Simulation summary

Σ3 (441)/(225)[11̄0] asymmetric tilt grain boundary in fcc Ag by LAK + Landauer transport (remark: the same calculation in r2SCAN missed its lab check) => specific resistance 0.0868 fΩ m², mean electron reflection probability (incident from the (441) grain) 8.70 %, mean electron reflection probability (incident from the (225) grain) 5.56 %, Landauer conductance per area 0.8221 ×10¹⁵ S/m²
perovskite CaHfO3, (110) film at +2% biaxial strain, space group Pnma by LDA (remark: not checked against measurements) => strain energy relative to the stress-free cell 26.1 meV per formula unit, mean in-plane stress (positive if tensile) 3.7 GPa
SrTiO₃ in Pm3̄m, cubic perovskite-type, shear loading on the (001)[110] system, other σ_ij = 0 by r²SCAN (remark: in r2SCAN the structure is unstable, or nearly so, even before it's strained) => strain normal to the plane (at 21% shear strain) 2.3 %, strain normal to the plane (at 24.5% shear strain) 3.5 %, strain normal to the plane (at 28% shear strain) 5.3 %, strain normal to the plane (at 31.5% shear strain) 7.7 %, strain normal to the plane (at 35% shear strain) 10.8 %, strain normal to the plane (at 38.5% shear strain) 14.2 %
isolated Mo adatom at an Ni-alloyed close-packed step edge on Mo(110) (Ni in alternate edge sites) by transition-state theory on r²SCAN+rVV10 with PBEsol's prefactor (remark: this method missed its lab check on barriers; the adatom is metastable, as it's lower once it enters or rearranges the surface; the slab's magnetism may be an artefact; the added element's arrangement is assumed) => rate per path of hopping along the step's foot (25 °C) 4.7 s⁻¹, rate per path of hopping along the step's foot (100 °C) 1100 s⁻¹, rate per path of hopping along the step's foot (250 °C) 590000 s⁻¹, rate per path of hopping along the step's foot (400 °C) 1.9e+07 s⁻¹
gas-phase dissociative ionization e⁻ + Hguan → CH3CHNC(N(CH3)2)NHCH(CH3)2 + CH3⁺ + 2 e⁻, parent molecule: N,N'-diisopropyl-N'',N''-dimethylguanidine by r²SCAN-D4//ωB97X-D3(BJ) => thermochemical threshold energy at 0 K 12.95 eV
gas-phase reaction SiCl(CH3)3 + Si(OH)2(OSiH3)2 → Si(CH3)3(OSi(OH)(OSiH3)2) + HCl, second reactant: a molecular model of a geminal silanol; surface modeled: silica by transition-state theory with Eckart tunneling on PBE0-D3(BJ)//ωB97X-D3(BJ) (remark: not checked against measurements) => log10 of the rate constant in cm³ molecule⁻¹ s⁻¹ (100 °C, high-pressure limit) -31.2, log10 of the rate constant in cm³ molecule⁻¹ s⁻¹ (200 °C, high-pressure limit) -28.2, log10 of the rate constant in cm³ molecule⁻¹ s⁻¹ (300 °C, high-pressure limit) -26.2, log10 of the rate constant in cm³ molecule⁻¹ s⁻¹ (400 °C, high-pressure limit) -24.8
cobalt–iodine neutral-atom pair in isolation, zero of energy at infinitely separated atoms, lowest electronic state obtained by scalar-relativistic PBE0 (remark: not checked against measurements) => interaction energy (0.3 Å apart) 8831.0 eV, interaction energy (0.35 Å apart) 5952.4 eV, interaction energy (0.4 Å apart) 4170.2 eV, interaction energy (0.45 Å apart) 2985.5 eV, interaction energy (0.5 Å apart) 2130.6 eV, interaction energy (0.6 Å apart) 1142.7 eV
dangling bond of Ge3≡Ge• type near the Ge(001)/HfO₂ interface, 0.4 Å into the Ge from interface 1, the upper (001) face of Ge against HfO2, Fermi level at the VBM of Ge, against H2 molecules by r²SCAN (remark: one site in one model; not checked against measurements) => formation energy from the H-passivated site (charge 0) 0.49 eV, formation energy from the H-passivated site (charge -1) 0.41 eV
amorphous SiO₂ surface carrying 4.1 × 10¹⁴ OH/cm², band of the antisymmetric C-H stretch of CH3 bonded to N (4 modes per cell) at the reacting site after the step O-H* + O-Hf(NEtMe)3* → (O)2Hf(NEtMe)2* + HNEtMe (earlier: Hf(NEtMe)4 binds at O-H and loses NEtMe as HNEtMe), slab model with a cell area of 1.5 nm² by rev-vdW-DF2 (remark: such values missed their lab check in r2SCAN+rVV10; one small patch, and a learned potential made the glass; the product may have lower forms) => harmonic wavenumber (intensity-weighted mean) 2934 cm-1
Ni5 cluster on Ti(0001), lowest-energy structure found, unreacted with the surface by r²SCAN+rVV10 (remark: this method missed its lab check; the slab's magnetism may be an artefact) => binding energy per atom against isolated adatoms (positive if bound) 0.34 eV, energy to detach one atom as an isolated adatom 0.45 eV, energy per atom relative to the bulk metal 0.02 eV, binding energy per atom against free atoms (positive if bound) 4.83 eV, energy to split into adsorbed clusters of 3 and 2 atoms 0.53 eV
2H-WS2 in P63/mmc, C on S's site next to C on S's site, 2H polytype, at the measured lattice, charge 0, atom: W with 2 C at 2.03 Å and 4 S at 2.40 Å, 2.0 Å from the defect by HSE06 ΔSCF on r²SCAN geometries (remark: such values missed their lab check, which had only other elements) => core-level W 4f binding-energy shift (relative to the perfect crystal) -0.42 eV
reaction Ru(tmm)(CO)3* + O* → Ru(tmm)(CO)2* + CO2* on Ru(10-11), tmm: trimethylenemethane by RPBE//rev-vdW-DF2 (remark: only an estimate, as no saddle converged) => activation barrier from the separately adsorbed reactants 1.88 eV
gas-phase dissociation WCp(NO)⁻ → WCp + NO⁻ by ωB97M-V//ωB97X-D3(BJ) (remark: not checked against measurements; a ground state's spin is unsure; a structure keeps a stray imaginary mode) => dissociation energy at 0 K 4.92 eV
(100)-oriented TiO₂/HfO₂ superlattice in the rutile structure, 3/1 cation-layer period, stress-free, P2 symmetry by r²SCAN+rVV10 (remark: not checked against measurements) => mean bond length of Ti 1.956 Å, shortest bond of Ti 1.884 Å, effective coordination number of Ti 5.7, largest displacement of Ti from its ideal site 0.14 Å, mean bond length of Hf 2.060 Å, shortest bond of Hf 2.044 Å
interstitially incorporated Ru in amorphous Zn₂SiO₄, total charge +2, E_F halfway between the band edges, sample mean over cells with the metal at each cell's lowest-energy site by DD-PBE0 on r²SCAN geometries (remark: not checked against measurements; a learned potential made the glass) => solution energy (against a free Ru atom) -4.08 eV
gas-phase reaction Ta(vinyl)F4 → TaHF4 + C2H2 by transition-state theory on r²SCAN-D4//PBE0-D3(BJ) (remark: not checked against measurements; the saddle lies below the separated products) => log10 of the high-pressure rate constant in s⁻¹ (200 °C) -9.6, log10 of the high-pressure rate constant in s⁻¹ (300 °C) -5.6, log10 of the high-pressure rate constant in s⁻¹ (400 °C) -2.7
gas-phase dissociative ionization e⁻ + GaMe(OH) → GaMe + OH⁺ + 2 e⁻ by PBE0-D3(BJ)//ωB97X-D3(BJ) (remark: not checked against measurements) => thermochemical threshold energy at 0 K 15.84 eV
AlSb, H interstitial (Hᵢ), defect charge of -1 by GGA-PBEsol => distance from H to Al (the 2 nearest Al) 1.86 Å, stretching force constant between H and Al (the 2 nearest Al) 1.7 eV/Å², distance from H to Al (the 3rd to 4th nearest Al) 2.98 Å, stretching force constant between H and Al (the 3rd to 4th nearest Al) -0.2 eV/Å², distance from H to Sb (the nearest Sb) 2.99 Å, stretching force constant between H and Sb (the nearest Sb) 1.1 eV/Å²
HCOOH adsorbed at the a-Si₃N₄ surface with 4.3 nm⁻² NH₂ and 4.3 nm⁻² NH, molecularly adsorbed at 0.86 per nm² by r²SCAN+rVV10 (remark: one small patch, and a learned potential made the glass; the surface is metastable, as it has a lower form) => deformation energy of the surface 0.19 eV, deformation energy of the adsorbate 0.42 eV, interaction energy of the deformed adsorbate and surface -1.63 eV, nonlocal dispersion term of the adsorption energy -0.23 eV, zero-point energy change on adsorption 0.00 eV, highest harmonic wavenumber of the adsorbate 2908 cm-1
pristine (100) surface of TiN, tetrakis(dimethylamido)hafnium adsorbed on a full inhibitor layer of 3-hexyne (bound by hexyne → C6H9* + ½ H2; 2.8 per nm²), 1.78 nm² periodic slab model by transition-state theory on optB88-vdW//r²SCAN+rVV10 (remark: not checked against measurements; its electronic state is in doubt; with estimated vibrations) => log10 of the rate constant of molecular desorption in s⁻¹ (150 °C) 9.4, log10 of the rate constant of molecular desorption in s⁻¹ (250 °C) 11.3, log10 of the rate constant of molecular desorption in s⁻¹ (350 °C) 12.5
V_O defect in the interface region of a-HfO₂ on a-Al₂O₃, 1.9 Å deep in the a-Al₂O₃ layer measured from interface 2, bonded to 3 Al and 1 Hf by r²SCAN (remark: one site in one model; a nearby site is lower; a lower state of another sort isn't counted; not converged with the cell's size; a lower structure may be missing; the same calculation in HSE06 missed its lab check) => transition level above valence band of amorphous HfO2 (+2/0) 3.02 eV
the gas-phase ion-pair formation e⁻ + RhBr2 → RhBr⁺ + Br⁻ + e⁻ by PBE0-D3(BJ)//ωB97X-D3(BJ) (remark: not checked against measurements) => thermochemical threshold energy at 0 K 8.06 eV
argon–manganese neutral-atom pair in isolation, zero of energy at infinitely separated atoms, lowest electronic state obtained by scalar-relativistic Hartree-Fock (remark: not checked against measurements) => interaction energy (0.5 Å apart) 898.5 eV, interaction energy (0.6 Å apart) 528.1 eV, interaction energy (0.7 Å apart) 306.9 eV, interaction energy (0.8 Å apart) 183.3 eV, interaction energy (0.9 Å apart) 118.0 eV, interaction energy (1 Å apart) 80.95 eV
dissociation of SiF₃(OSiH₃) into SiF₂(OSiH₃) and F in the gas phase by ωB97M-V//ωB97X-D3(BJ) (remark: not checked against measurements) => bond dissociation energy at 0 K 7.06 eV